{"formula": "Zr7Co3", "sg": "P63mc, no. 186", "xc": "r²SCAN", "mean imaginary part of the interband dielectric function from 800 to 2500 nm": 58}
{"formula": "Ba4SrPd2", "sg": "Ima2", "xc": "r²SCAN", "avg. Bader charge (Ba) [e]": 0.81, "avg. Bader charge (Sr) [e]": 0.41, "avg. Bader charge (Pd) [e]": -1.83}
{"formula": "HgPuBr6", "sg": "C2/m, no. 12", "xc": "HSE06", "calculated lowest direct bandgap [eV]": 1.57}
{"formula": "CaYSi4", "sg": "I-4m2", "xc": "r²SCAN", "elastic constant C11 [GPa]": 115, "elastic constant C12 [GPa]": 35.2, "elastic constant C13 [GPa]": 56.8, "elastic constant C33 [GPa]": 207, "elastic constant C44 [GPa]": 46.2, "elastic constant C66 [GPa]": 24.8}
{"formula": "ScIn2Sn", "sg": "P4/mmm, no. 123", "xc": "r²SCAN", "elastic constant C11 [GPa]": 90.7, "elastic constant C12 [GPa]": 50.6, "elastic constant C13 [GPa]": 53.0, "elastic constant C33 [GPa]": 90.3, "elastic constant C44 [GPa]": 19.3, "elastic constant C66 [GPa]": 17.3}
{"formula": "Ta2WBe2", "sg": "P4/mbm, no. 127", "xc": "r²SCAN", "mean imaginary part of the interband dielectric function from 800 to 2500 nm": 34}
{"formula": "YMgIn", "sg": "P63/mmc, no. 194", "xc": "r²SCAN", "avg. Bader charge (Y) [e]": 1.39, "avg. Bader charge (Mg) [e]": 1.21, "avg. Bader charge (In) [e]": -2.60}
{"formula": "K3GeO3(NH2)", "sg": "P-1", "xc": "r²SCAN", "magnitude of CQ(N) [MHz]": 2.99, "position of the highest-frequency peak in the nitrogen NQR spectrum [MHz]": 2.57}
{"formula": "SrTiRuO6", "sg": "P2, no. 3", "xc": "r²SCAN", "calculated E_CBM − E_VBM in the gapped spin channel [eV]": 1.45}
{"formula": "Rh2IrSn4", "sg": "C2/m", "xc": "r²SCAN", "DOS(EF) (with SOC) [per eV per atom]": 0.40}
{"formula": "V6RhAu", "sg": "Pm-3", "xc": "r²SCAN", "interband ε2 at 0.5 eV": 121, "interband ε2 at 0.75 eV": 73, "interband ε2 at 1 eV": 60, "interband ε2 at 1.25 eV": 55, "interband ε2 at 1.5 eV": 50, "interband ε2 at 2 eV": 36}
{"formula": "RbEu3F10", "sg": "Fm-3m, no. 225", "xc": "r²SCAN", "shortest Eu–F bond length [Å]": 2.26, "shortest Rb–F bond length [Å]": 2.84}
{"formula": "Y4Ir4Ga", "sg": "C2/m", "xc": "r²SCAN", "avg. Bader charge (Y) [e]": 1.69, "avg. Bader charge (Ir) [e]": -1.74, "avg. Bader charge (Ga) [e]": 0.21}
{"formula": "Ti6AuBi", "sg": "Pm-3, no. 200", "xc": "r²SCAN", "Ti 3d contribution to N(EF) in states per eV per Ti atom": 0.82, "Au 5d contribution to N(EF) in states per eV per Au atom": 0.068, "Bi 6s contribution to N(EF) in states per eV per Bi atom": 0.015, "Bi 6p contribution to N(EF) in states per eV per Bi atom": 0.11}
{"formula": "CuZn4(TeO3)4Cl2", "sg": "P-1, no. 2", "xc": "r2SCAN+U", "shortest Te–O bond length [Å]": 1.89, "shortest Cu–O bond length [Å]": 1.90, "shortest Zn–O bond length [Å]": 1.92, "shortest Zn–Cl bond length [Å]": 2.42}
{"formula": "Pd3CuZn2", "sg": "P4/mmm, no. 123", "xc": "r²SCAN", "mean Bader atomic volume of palladium [Å^3]": 16.3, "mean Bader atomic volume of copper [Å^3]": 11.2, "mean Bader atomic volume of zinc [Å^3]": 11.0}
{"formula": "K4BiH", "sg": "Cmcm, no. 63", "xc": "r2SCAN shifted to the HSE06 gap with spin–orbit coupling", "calculated absorption onset energy minus bandgap [eV]": 0.04, "optical absorption edge at 10 μm⁻¹ (direct transitions only) [eV]": 1.45, "direct-transition absorption coefficient α(589 nm) [per μm]": 28, "photovoltaic efficiency limit of a 0.5 μm film from direct optical transitions [%]": 32.1}
{"formula": "Sr2Pd4AsP3", "sg": "P-4m2, no. 115", "xc": "r²SCAN", "magnitude of CQ(As) [MHz]": 108, "position of the highest-frequency peak in the arsenic NQR spectrum [MHz]": 54.1}
{"formula": "Pr3AlN", "sg": "Pm-3m, no. 221", "xc": "r2SCAN+rVV10", "Fermi-level density of states [per eV per atom]": 0.36}
{"formula": "Sc3Au2In2", "sg": "Cmmm, no. 65", "xc": "r²SCAN", "elastic constant C44 [GPa]": 25.3, "elastic constant C55 [GPa]": 47.8, "elastic constant C66 [GPa]": 51.4}
{"formula": "K2PbCoCl6", "sg": "P-1", "xc": "r2SCAN+U+rVV10 shifted to the HSE06 gap", "optical absorption edge at 1 μm⁻¹ (direct transitions only) [eV]": 4.20, "calculated absorption onset energy minus bandgap [eV]": 0.49, "optical absorption edge at 10 μm⁻¹ (direct transitions only) [eV]": 4.42, "direct-transition absorption coefficient α(589 nm) [per μm]": 0.00, "photovoltaic efficiency limit of a 0.5 μm film from direct optical transitions [%]": 0.1}
{"formula": "V2Zn", "sg": "Fmmm, no. 69", "xc": "r²SCAN", "real part ε1 of the complex permittivity for 633 nm light": 2.9, "ε″(633 nm)": 22}
{"formula": "La3AsS2", "sg": "Immm", "xc": "r2SCAN+rVV10", "elastic constant C44 [GPa]": 27.9, "elastic constant C55 [GPa]": 85.3, "elastic constant C66 [GPa]": 28.9}
{"formula": "Zr5SnP2", "sg": "I4/mcm, no. 140", "xc": "r²SCAN", "compression modulus [GPa]": 130}